Computed values

Task: estimate the PBEsol+D3 result for CdH12TeO9 [R3] (remark: doubtful).
Answer: mean electron mass 1.74 electron masses

Q: What does r2SCAN+D3(BJ) give for selenium (Se) [C2/c, no. 15]?
A: The mean electron mass is 0.78 electron masses.

Q: What does PBEsol+D3 give for Ga2AlP3 [Cm] (at 1 GPa) (remark: doubtful)?
A: The mean electron mass is 0.28 electron masses.

Q: What does r²SCAN give for PbZrBaO$_{5}$ [C2/c, no. 15]?
A: The mean electron mass is 0.40 electron masses.